Simulation summary

titanium monosilicide [Pnma, #62], substitutional Sc on the Ti site, element-rich limits at μi = μi(pure element) or where a vacancy formation energy reaches zero, other compounds neglected | optB86b-vdW on r2SCAN geometries (remark: not checked against measurements) | defect formation energy of dissolved Sc, Ti-rich chemical potentials, bulk Sc reference: 0.13 eV | defect formation energy of dissolved Sc, Si-rich chemical potentials, bulk Sc reference: -1.42 eV
CuCl(110), ligand transfer Cl* + Htfac → tfac* + HCl (tfac = trifluoroacetylacetonate), which hands tfac to a top Cu atom (originally bonded to 3 Cl), surface area of 1.60 nm² per cell | r2SCAN+rVV10 (remark: not checked against measurements; the whole slab distorted, so it may not be the real surface) | binding energy of the reactant on the surface before reaction (negative if bound): -0.84 eV | overall reaction energy, separated reactants to separated products: 0.65 eV | E(adsorbed products) − E(separated reactants): 1.25 eV | overall reaction energy for the lowest-energy surface structure found, separated reactants to separated products: 0.53 eV
β-Si3N4(0001) with 6.0 NH2 and 6.0 NH per nm², etch step (*N)2(*NH)SiF + HF(g) + MeOH(g) → (*N)2SiF2···*NH2 + CH3OH(g) (HF adding across the Si-N back bond (to *NH), with MeOH as the proton's relay), 1.50 nm² cell | HSE06-D3(BJ)//r2SCAN+rVV10 | calculated pre-reaction bandgap of the thin slab with surface states: 4.30 eV | highest occupied level of the slab relative to the vacuum level before reaction: -5.05 eV | pre-reaction lowest unoccupied energy level of the slab with respect to vacuum: -0.74 eV | calculated electronic gap of the thin product slab (surface states included, no gas-phase products present): 4.29 eV | vacuum-referenced energy of the slab's highest occupied state after reaction and desorption of any volatile product: -5.09 eV | position of the slab's lowest empty electronic level after the step and loss of any gaseous product (vacuum level set to zero): -0.80 eV
amorphous In2O3, one He atom, at one cell's lowest site, centred 2.6 Å from the nearest atom of the undisturbed glass, closest contact He to O 2.62 Å | r2SCAN+rVV10 (remark: not checked against measurements; a learned potential made the glass) | gas insertion energy E_ins (w.r.t. the free gas, negative for binding): 0.07 eV | zero-point energy correction to the solution energy: 0.04 eV
TaF5 adsorbed on Si-terminated TaSi2(10-12) precovered with 3.9 N(CH3)2 per nm², 1.53 nm² cell | RPBE//rev-vdW-DF2 (remark: the same calculation in rev-vdW-DF2 missed its lab check on clean surfaces) | adsorption energy E_ads (negative = bound): 0.17 eV
reaction Ti(N(CH3)2)2(NH)Cl* → Ti(N(CH3)2)2(HCl)N* on N/Ti-terminated TiN(100) | r2SCAN+rVV10//rev-vdW-DF2 (remark: this method puts whole depositions too far uphill) | reaction energy relative to isolated adsorbed species, without coadsorbate interactions: 2.86 eV
alpha-aluminum(III) oxide [R-3c, #167], Ta interstitial defect, spin-polarized, total moment 1 μB at charge state +4 and 0 μB at charge state +3 | r2SCAN + one-dimensional multiphonon theory with HSE06 coupling (remark: the same atoms are lower as another defect; an unsure charge correction; one vibration describes it poorly; other routes probably dominate; depends on where the coupling is taken; such values missed their lab check badly, and real capture can be far faster) | electron capture cross section by direct multiphonon emission at room temperature for the defect in charge state +4: 8.2e-20 cm²
4H-SiC [P63mc], Mg on Si's site next to a vacancy of C, 4H polytype, charge -2, Cs symmetry, atom: the defect's Mg, with 3 C as neighbours | r²SCAN | Einstein wavenumber ν̃_E in the stiffest direction with the remaining atoms held fixed: 389 1/cm | Einstein wavenumber along the intermediate principal axis (all other atoms fixed): 352 1/cm | single-atom vibrational frequency in the softest direction with all other atoms frozen: 273 1/cm